First-principles data

crystal, space group, system, functional, remark, result
non-crystalline In–Ga–Zn oxide with [In]:[Ga]:[Zn] = 1:4:1, -, "O atom (bonded to 1 In and 2 Ga; 3.43 Å from the defect) at an O vacancy holding one H (charge +1; as H on metal; the missing O was bonded to 3 Ga; nearest metals Ga at 1.8 Å, Ga at 2.0 Å, Ga at 2.5 Å, Ga at 3.4 Å and In at 3.6 Å)", LAK on r2SCAN geometries, such values missed their lab check; a learned potential made the glass, ¹⁷O quadrupole coupling C_Q (eQV_zz/h) 3.52 MHz
Al(CH3)2 adsorbed on Al/Ru-terminated RuAl(110), -, -, rev-vdW-DF2, "this method missed its lab check; some starts fell apart, so it may be short-lived", formation energy w.r.t. Al(s) + CH4(g) + H2(g) -0.46 eV
anatase titanium dioxide, -, "cobalt dopant on a titanium site (Co_Ti), spin-polarized, total moment 1 μB at charge state 0 and 2 μB at charge state -1, not the lowest-energy structure but a metastable one at charge state -1", HISS, the same atoms are lower as another defect; a lower electronic state was found, "generalized coordinate change ΔQ, charge states 0/-1 1.70 amu^½ Å; maximum ionic displacement between the 0 and -1 charge states 0.17 angstrom"
RuOF4(ads) on NH-precovered Ru(0001) with a NH areal density of 7.9 × 10^14 cm⁻², -, surface cell area 1.02 nm², rev-vdW-DF2, "the layer rearranges into a higher form than its reference, and a lower one may exist", q_Bader(ads) -1.89 e; adsorption-induced work function shift Δφ 1.56 eV; wavenumber of the stiffest harmonic adsorbate mode 561 cm-1
"reaction of 1,3-cyclohexadiene (chd*) to cyclo[CH2CHCHCHCHCH]* + H* on Cl-covered Rh(111) with 6.0 Cl per nm²", -, "1.01 nm² cell, chd: 1,3-cyclohexadiene", harmonic transition-state theory on optB88-vdW//rev-vdW-DF2, "the same calculation in rev-vdW-DF2 missed its lab check on clean surfaces' barriers; the layer rearranges into a higher form than its reference, and a lower one may exist; may be too fast, as any rise to the separated fragments isn't counted", "200 °C forward rate constant, log10(k/s⁻¹) 10.5; 300 °C forward rate constant, log10(k/s⁻¹) 10.9; 400 °C forward rate constant, log10(k/s⁻¹) 11.2"
F⁻ attack on the germanium model cluster Ge(OH)2F-GeH3 with Ge–Ge bond rupture in aqueous solution, -, "with 3 extra explicit water molecules and 1 M etchant, via an associative route", PBE0-D3(BJ)/SMD//B3LYP-D4, this method missed its lab check, "ΔG(separated reactants → reactant complex) at 25 °C 11.8 kJ/mol; Gibbs free energy difference ΔG at 25 °C of transition state 1 (Ge-O formation accompanied by H transfer) with respect to the sum of the isolated reactants 103.9 kJ/mol; Gibbs free energy of the first intermediate (adduct) relative to the separated reactants at 25 °C 37.0 kJ/mol; G(TS2) − ΣG(isolated reactants) for the Ge–F bond-forming step at 25 °C 114.9 kJ/mol; free energy of intermediate 2 (an adduct) with respect to the isolated reactants at 25 °C 67.5 kJ/mol; relative Gibbs energy of transition state 3 (separated reactants = 0), Ge–Ge bond cleavage, 25 °C 145.6 kJ/mol"
"single Sb atom adsorbed at an A-type, square-microfaceted step of Ir(111)", -, -, transition-state theory on PBEsol with r2SCAN+rVV10's prefactor, the same calculation in r2SCAN+rVV10 missed its lab check on barriers, terrace diffusion hop rate per path at 25 °C 8.6e+06 s⁻¹; terrace diffusion hop rate per path at 100 °C 1.1e+08 s⁻¹; terrace diffusion hop rate per path at 250 °C 1.8e+09 s⁻¹; terrace diffusion hop rate per path at 400 °C 9e+09 s⁻¹
monoclinic HfO2, P21/c, "Ta on Hf's site next to Y on Hf's site, charge -1, spin 1/2, about C1 symmetry, nucleus: O with 1 Ta at 2.03 Å and 2 Hf at 2.07 to 2.12 Å, 2.03 Å from the atom with the most spin", DD-PBE0 on HSE06 geometries, -, isotropic ¹⁷O hyperfine constant A_iso 3.85 MHz; anisotropic part b of the ¹⁷O hyperfine interaction (A∥ = a_iso + 2b) -3.29 MHz; nuclear quadrupole coupling constant of ¹⁷O -1.65 MHz; atomic spin population (Voronoi partitioning) 0.036 electrons
one S atom on free-standing graphene with a six-atom hole (one ring), -, -, r2SCAN+rVV10, "not checked against measurements; roughly relaxed, and needn't be a minimum or a saddle", "energy at the narrowest point of the widest pore, relative to the free atom -3.40 eV"
MnCl2 (10-14) surface, -, "reaction Mn(acnac)2* → Mn vacancy + Mn(acnac)2(g) (acnac = 4-iminopent-2-en-2-olate) at a top Mn atom (originally bonded to 5 Cl), 1.58 nm² surface cell", RPBE//r2SCAN+rVV10, not checked against measurements; a structure isn't fully relaxed; another spin state is close in energy, E_des(etch product) -0.58 eV
amorphous In-Ga-Zn oxide (In:Ga:Zn = 1:3:6), -, "O atom (bonded to 1 Ga and 3 Zn; to 1 Ga and 2 Zn without the defect; 2.59 Å from the defect) at an O vacancy (charge 0; the missing O was bonded to 1 Ga and 3 Zn; nearest metals Ga at 1.4 Å, Zn at 1.7 Å, Zn at 1.8 Å, Zn at 2.5 Å and Zn at 3.5 Å)", r²SCAN, not checked against measurements; a learned potential made the glass; with the core hole its sign may differ, "initial-state chemical shift of the O 1s binding energy from its mean in the defect-free film 0.02 eV; initial-state contribution to the O 1s binding energy shift, referenced to the same atom with no defect present 0.36 eV"
pristine rutile SnO2(110), -, "Cl atom (bonded to Sn of the surface) of reacted SiMe3Cl (split into C3H9Si (on O) and Cl (on Sn)), 0.78 nm⁻² coverage", r2SCAN+rVV10, other products may be lower, Cl–Sn bond length to the surface 2.37 angstrom; height above the topmost non-hydrogen atom of the adsorbate-free surface 1.0 angstrom
amorphous In-Ga-Zn oxide (In:Ga:Zn = 1:1:4), -, "Ga atom (with a share of the trapped electrons; neighbours O at 1.88, 1.90 and 1.92 Å; nearest metal In at 2.58 Å; 1.55 Å from the defect) at an O vacancy with one H 4.2 Å away (charge -1; as H on metal; the missing O was bonded to 1 In and 3 Zn; the metals nearest to the vacant site are Ga at 1.5 Å, In at 1.8 Å, Zn at 2.5 Å, Zn at 2.6 Å and Zn at 3.3 Å)", r2SCAN ΔSCF, "not checked against measurements; a learned potential made the glass; metals trap two of the electrons, and in HSE06 such forms are almost never as stable as charge +1; without the cell's charged background, about 0.2 eV higher per unit of positive charge", Ga 2p core-level binding energy shift relative to the Ga average in the defect-free film -0.28 eV
the gas-phase dissociation Ru(vtms)(CO)4 → Ru(CO)4 + SiMe3(vinyl), -, vtms: vinyltrimethylsilane, B2GP-PLYP-D3(BJ)//ωB97X-D3(BJ), not checked against measurements, D_0 1.38 eV
ordered AlSb0.75As0.25, "P-43m, No. 215", "interstitial magnesium atom (Mg_i), alloy with an ordered atomic arrangement", HSE06, a further charge may be stable; a lower state may be missing; this method missed its lab check, most positive stable charge 2 e
amorphous InZnO_x (In/Zn = 1/2), -, "O atom (of a hydroxyl; neighbours Zn at 1.88 Å (which has 4 O), In at 2.13 Å (5 O); H at 1.016 Å; 1.02 Å from the defect) at interstitial H (charge +1; as a hydroxyl; nearest metals Zn at 2.3 Å, In at 2.7 Å, Zn at 2.8 Å, In at 2.9 Å and Zn at 3.0 Å), 1 eV broadening applied, energy calibrant: measured ZnO peak", LAK with a full core hole on r2SCAN geometries, such values missed their lab check; a learned potential made the glass; includes a lasting rearrangement of the glass, "leading-edge position of the O K-edge XAS at σ_abs = 0.25 Mb 532.78 eV; centroid energy of the O K-edge absorption spectrum between 528 and 548 eV 539.73 eV; O K-edge XAS peak position (1st of 3 peaks) 534.3 eV; hν at the 2nd of 3 O K-edge absorption maxima 538.8 eV; E_peak (O K-edge absorption, peak 3 of 3) 545.1 eV"
single magnesium atom on the (110) face of copper, -, -, transition-state theory on PBEsol with r2SCAN+rVV10's prefactor, the same calculation in r2SCAN+rVV10 missed its lab check on barriers, adatom hop rate per path along the second-easiest diffusion direction at 25 °C 0.014 s⁻¹; adatom hop rate per path along the second-easiest diffusion direction at 100 °C 12 s⁻¹; adatom hop rate per path along the second-easiest diffusion direction at 250 °C 28000 s⁻¹; adatom hop rate per path along the second-easiest diffusion direction at 400 °C 2.1e+06 s⁻¹
molybdenum, "Im-3m, No. 229", "interstitial H-H pair, 108 atoms in the defect-free supercell", r²SCAN, -, H–H separation in the most stable configuration found 3.14 angstrom
"bare tetragonal SrTiO3(001), TiO2-ended", -, "ordered monolayer of the alcohol C10H5F17O (R-OH → RO* + H*, R = 1H,1H,2H,2H-perfluorodecyl, H* on a surface anion)", r2SCAN+rVV10 on rev-vdW-DF2 geometries, "not checked against measurements; a small difference, which magnifies errors", "reaction energy ΔE_r per molecule inserted into the monolayer (from 1.65 to 2.20 molecules/nm², negative if downhill) -1.4 eV; reaction energy ΔE_r per molecule inserted into the monolayer (from 2.20 to 3.30 molecules/nm², negative if downhill) -2.2 eV"
α-cristobalite SiO2 cut along the (101) plane and hydroxylated to 4.9 Q³ Si–OH groups per nm², -, "etch step (*CH2)Si(CH3)3 + HCl(g) → *CH3 + SiCl(CH3)3(g) (HCl breaking the last Si-C back bond), 1.63 nm² surface cell", HSE06-D3(BJ)//r2SCAN+rVV10, -, "calculated pre-reaction bandgap of the thin slab with surface states 6.50 eV; highest occupied orbital energy of the initial slab on the absolute vacuum scale -7.78 eV; lowest unoccupied level of the slab relative to the vacuum level before reaction -1.28 eV; calculated thin-slab band gap including surface states after the reaction step and removal of any gaseous product 7.49 eV; slab HOMO energy vs. vacuum after reaction, with any gas-phase product removed -8.81 eV; vacuum-aligned lowest unoccupied level of the product slab, free of gaseous products -1.32 eV"
Co on the Si sublattice at the Σ3 (112)[1-10] symmetric tilt GB of CaF2-type CoSi2, -, "one antisite atom per 1.04 nm², at an Si site 1.3 Å from the boundary plane", r²SCAN, not checked against measurements, energy change on moving the solute from a substitutional site in bulk CoSi2 to the segregation site -0.79 eV
"I/TaSi2(10-12) (adatom, Si-terminated surface, preadsorbed CH3 at 7.9 nm⁻²)", -, surface cell area 1.53 nm², r2SCAN+rVV10//rev-vdW-DF2, the same calculation in rev-vdW-DF2 missed its lab check on clean surfaces; the surface itself rearranges; an adsorbed state may be short-lived; the layer has a lower arrangement that the search missed, adsorption energy E_ads (negative = bound) -2.37 eV; ΔΔE_ads vs. clean surface (positive = weaker binding) 0.44 eV
Al0.25Ga0.75N grown pseudomorphically on GaN(0001), -, "interstitial H (charge +1; 2.8 Å into the GaN from the interface at the N face (000-1) of GaN; nearest its centre are H at 0.0 Å, N at 1.0 Å and Ga at 2.0 Å) in a stack", PBEsol on HSE06 geometries, atoms' shifts narrowly missed their lab check; one small model of the interface; the alloy is an ordered stand-in, "initial-state ΔBE(N 1s) due to the defect (avg. of 4 atoms, 3.3 Å from defect center) 0.32 eV; initial-state ΔBE(Ga 2p) due to the defect (avg. of 2 atoms, 3.4 Å from defect center) 0.33 eV"
added Ta atom in a-TiB2, -, "atom relaxed after insertion at the largest voids, unweighted mean over sites", PBEsol on r2SCAN geometries, the same calculation in r2SCAN missed its lab check; a learned potential made the glass; the glass settled further at some sites; single hops understate the barrier to diffusion, "lowest barrier for a single hop 3.50 eV; solution energy at the saddle point of the lowest-barrier hop, relative to bulk Ta 2.05 eV"